Calculated properties

Formula; Space group; Case; Method; Remark; Substitution energy [eV]
Cd2HgSeTe2; P3m1, No. 156; As_Se defect, 1 in 4; LAK; doubtful: it includes the strain energy of another functional's geometry; 1.93